First-principles data

## first intermediate in the aqueous oxidation of the Si-Si bond of SiF3-SiH3 (a cluster model of silicon) by HO2⁻, 3 further explicit waters, etchant at 1 mol/L, multistep oxidation; at this point: adduct
ωB97M-V/SMD//B3LYP-D4 results
intrinsic atomic orbital charge on the leaving Si: 0.26 e
Si-O Wiberg bond order (new bond): 0.70